Calculated properties

Within AM05, HfZrB4 (P6/mmm) is found to have a heat of formation of -1.1 eV per atom. TaNb3PN3 (#8) was studied in MS0 (remark: doubtful: it includes the strain energy of another functional's geometry), where its heat of formation equals -0.9 eV per atom. CaMg2Pt3 (#123) was studied in WC (remark: doubtful: it includes the strain energy of another functional's geometry), where its heat of formation equals -0.8 eV per atom. SrAg5 (F-43m) was studied in r2SCAN meta-GGA, where its heat of formation equals -0.1 eV per atom. Within r2SCAN meta-GGA, TiGe (#63) is found to have a heat of formation of -0.6 eV per atom. Cd5S4Te (I-4) was studied in BLYP+D3(BJ) (remark: doubtful: it includes the strain energy of another functional's geometry), where its heat of formation equals -0.7 eV per atom. Within HSE06 hybrid DFT, ordered Mg0.5Zn0.5Zr2 (#123) is found to have a heat of formation of -0.1 eV per atom. Within DFT (PBEsol), antimony phosphate (#63) is found to have a heat of formation of -1.9 eV per atom. InSeF (#186) was studied in RPA@r2SCAN, where its heat of formation equals -1.4 eV per atom. Sc2InYN4 (#65) was studied in DFT-LDA, where its heat of formation equals -1.6 eV per atom. GaAl3AsSb3 (#160) was studied in optB88-vdW (remark: doubtful: it includes the strain energy of another functional's geometry), where its heat of formation equals -0.3 eV per atom. BAl6P6As (#160) was studied in PET-MAD-S 1.6 (machine-learned potential), where its heat of formation equals -0.5 eV per atom.